{"formula": "tetragonal Pt4Ni3Pd3Cu2", "sg": "I4/mmm", "xc": "EAM (force field)", "volume [Å³/atom]": 13}
{"formula": "orthorhombic Zr3S2", "sg": "Fmmm", "xc": "PET-MAD-S 1.6 (machine-learned potential)", "volume [Å³/atom]": 20}
{"formula": "Ti2HgBr4", "sg": "C2/m", "xc": "DFT-r2SCAN", "volume [Å³/atom]": 29}
{"formula": "HfGaAlTl", "sg": "F222", "xc": "DFT-r2SCAN", "volume [Å³/atom]": 19}
{"formula": "monoclinic BaUTe4", "sg": "C2/m", "xc": "DFT-PBEsol", "volume [Å³/atom]": 33}
{"formula": "orthorhombic K2Au2ZrTe4", "sg": "C222", "xc": "BLYP", "volume [Å³/atom]": 37}
{"formula": "orthorhombic ordered Cd0.75Hg0.25Se", "sg": "Pmn2_1", "xc": "DFT-HSE06", "volume [Å³/atom]": 29}
{"formula": "tetragonal Ti3VRu8Ni4", "sg": "I4/mmm", "xc": "DFT-PBEsol", "volume [Å³/atom]": 13}